cubic CaKP (#216)
functional: r2SCAN
magnetic moment: 0.00 μB/atom

monoclinic NbSn₁₃ (#10)
functional: r2SCAN
remark: the magnetic order is undecided
largest atomic moment: 0.33 μB
magnetisation: 0.01 T
size of the spin polarisation at Fermi level: 2 %
lead of parallel spins over the best other order: 0.0 meV per magnetic atom